ωB97M-V/SMD//B3LYP-D4 predicts that the SiH2(GeH3)-GeH3 + Cl2 reaction in water (Si–Ge bond oxidation, cluster model of SiGe) (microsolvated by 3 additional waters, 1 mol/L etchant, concerted oxidation) (remark: this method missed its lab check; the change with temperature is unreliable; ωB97M-V's barriers for Ge and SiGe are far above those from measured etch rates) has a free energy of activation ΔG_act (80 °C, max. rise from reactants or any prior minimum) of 116.5 kJ/mol and a log10 of the pseudo-first-order Eyring rate constant per bond in s⁻¹ at 80 °C and 1 mol/L etchant of -4.4. ωB97M-V/SMD//B3LYP-D4 gives the splitting of the Si–O linkage of Si(NH2)2(OH)-OSiH3 (a molecular model of silicon oxynitride) by H3PO4 acting with the H3O⁺ cation in aqueous media (reactants plus 3 explicit H2O, preformed etchant complex conc. 1 M, associative mechanism) (remark: this method missed its lab check; the change with temperature is unreliable; probably overstates the barrier, as another protonated group would leave first) a free energy of activation ΔG_act (80 °C, max. rise from reactants or any prior minimum) of 47.0 kJ/mol, a lg(k/s⁻¹) per bond from Eyring theory at 80 °C and c(preassociated etchant) = 1 mol/L of 5.9, a free energy of activation ΔG_act (160 °C, max. rise from reactants or any prior minimum) of 49.1 kJ/mol and a lg(k/s⁻¹) per bond from Eyring theory at 160 °C and c(preassociated etchant) = 1 mol/L of 7.0.